Compound & Case & Functional & Remark & Initial-state In 1s core-level shift (CLS) from the mean In binding energy in the defect-free film [eV] & Initial-state In 1s core-level shift (CLS) from the same atom's binding energy in the pristine structure [eV] \\
\hline
amorphous indium gallium oxide with an atomic In:Ga ratio of 2:1 & In atom (bonded to 5 O; to 6 O without the defect; 3.67 Å from the defect) at interstitial H (charge -1; as a hydroxyl; nearest metals In at 2.4 Å, In at 2.5 Å, In at 2.5 Å, In at 2.6 Å and Ga at 3.0 Å) & r2SCAN & not checked against measurements; a learned potential made the glass; metals trap two of the electrons, and in HSE06 such forms are almost never as stable as charge +1; includes a lasting rearrangement of the glass; without the cell's charged background, about 0.2 eV higher per unit of positive charge; with the core hole its sign may differ & 0.26 & 0.01 \\
amorphous In-Ga-Zn oxide (In:Ga:Zn = 3:1:1) & In atom (bonded to 4 O and 1 H; to 6 O without the defect; 2.04 Å from the defect) at an O vacancy holding one H (charge +1; as H on metal; the missing O was bonded to 4 In; nearest metals In at 2.1 Å, In at 2.3 Å, In at 2.3 Å, In at 2.5 Å and In at 3.1 Å) & r2SCAN & not checked against measurements; a learned potential made the glass; without the cell's charged background, about 0.2 eV higher per unit of positive charge; with the core hole its sign may differ & 0.46 & 0.32 \\
amorphous indium gallium oxide with an atomic In:Ga ratio of 1:1 & In atom (bonded to 6 O; to 5 O without the defect; 3.99 Å from the defect) at an O vacancy holding one H (charge -1; as H on metal; the missing O was bonded to 3 In and 1 Ga; nearest metals Ga at 1.7 Å, In at 2.0 Å, In at 2.4 Å, In at 2.7 Å and In at 2.9 Å) & r2SCAN & not checked against measurements; a learned potential made the glass; the structure isn't a minimum in HSE06; it may ionize in a larger cell; metals trap two of the electrons, and in HSE06 such forms are almost never as stable as charge +1; without the cell's charged background, about 0.2 eV higher per unit of positive charge; with the core hole its sign may differ & 0.46 & 0.06 \\
melt-quenched amorphous InGaZnO4 (quench rate 3 K/ps) & In atom (bonded to 6 O; 2.72 Å from the defect) at interstitial H (charge -1; as a hydroxyl; nearest metals Zn at 2.5 Å, In at 2.6 Å, In at 2.7 Å, In at 2.7 Å and In at 2.7 Å) & r2SCAN & not checked against measurements; a learned potential made the glass; metals trap two of the electrons, and in HSE06 such forms are almost never as stable as charge +1; includes a lasting rearrangement of the glass; without the cell's charged background, about 0.2 eV higher per unit of positive charge; with the core hole its sign may differ & 0.39 & 0.02 \\
amorphous indium zinc oxide with an atomic In:Zn ratio of 1:2 & In atom (bonded to 5 O; to 6 O without the defect; 2.62 Å from the defect) at an O vacancy with two H 4.1 and 4.2 Å away (charge 0; as two H on metals; the missing O was bonded to 4 In; the metals nearest to the vacant site are In at 2.3 Å, In at 2.6 Å, In at 2.6 Å, In at 2.8 Å and Zn at 3.0 Å) & r2SCAN & not checked against measurements; a learned potential made the glass; with the core hole its sign may differ & -0.26 & 0.04 \\
amorphous indium gallium zinc oxide with an atomic ratio of In:Ga:Zn = 10:1:1 & In atom (bonded to 5 O; 3.48 Å from the defect) at an O vacancy holding one H (charge -1; as H on metal; the missing O was bonded to 4 In; nearest metals In at 1.7 Å, In at 1.9 Å, In at 2.6 Å, In at 2.6 Å and In at 4.0 Å) & r2SCAN & not checked against measurements; a learned potential made the glass; it may ionize in a larger cell; metals trap two of the electrons, and in HSE06 such forms are almost never as stable as charge +1; without the cell's charged background, about 0.2 eV higher per unit of positive charge; with the core hole its sign may differ & 0.23 & 0.02 \\
amorphous indium gallium zinc oxide with an atomic ratio of In:Ga:Zn = 3:2:1 & In atom (bonded to 6 O; 2.80 Å from the defect) at interstitial H (charge +1; as a hydroxyl; nearest metals Ga at 2.5 Å, In at 2.6 Å, In at 2.7 Å, In at 2.8 Å and In at 2.8 Å) & r2SCAN & not checked against measurements; a learned potential made the glass; without the cell's charged background, about 0.2 eV higher per unit of positive charge; with the core hole its sign may differ & -0.07 & 0.25 \\
amorphous indium zinc oxide with an atomic In:Zn ratio of 5:1 & In atom (neighbours O at 2.13, 2.17, 2.19, 2.20 and 2.37 Å; H at 1.91 Å; nearest metal Zn at 2.75 Å; 1.91 Å from the defect) at interstitial H (charge -1; as H on metal; nearest metals In at 1.9 Å, In at 1.9 Å, In at 3.2 Å, In at 3.2 Å and In at 3.5 Å) & r2SCAN & not checked against measurements; a learned potential made the glass; usually not the lowest form at this charge; includes a lasting rearrangement of the glass; without the cell's charged background, about 0.2 eV higher per unit of positive charge; with the core hole its sign may differ & 0.25 & 0.24 \\
amorphous In-Ga-Zn oxide (In:Ga:Zn = 4:1:1) & In atom (bonded to 5 O; 3.40 Å from the defect) at interstitial H (charge +1; as a hydroxyl; nearest metals Zn at 2.5 Å, In at 2.6 Å, In at 2.6 Å, In at 3.3 Å and Zn at 3.4 Å) & r2SCAN & not checked against measurements; a learned potential made the glass; without the cell's charged background, about 0.2 eV higher per unit of positive charge; with the core hole its sign may differ & 0.43 & -0.02 \\
amorphous In-Zn oxide (In:Zn = 2:1) & In atom (bonded to 5 O and 1 H; to 5 O without the defect; 2.08 Å from the defect) at interstitial H (charge -1; as H on metal; nearest metals In at 1.8 Å, In at 2.1 Å, In at 2.4 Å, Zn at 3.0 Å and Zn at 3.1 Å) & r2SCAN & not checked against measurements; a learned potential made the glass; usually not the lowest form at this charge; without the cell's charged background, about 0.2 eV higher per unit of positive charge; with the core hole its sign may differ & -0.21 & -0.17 \\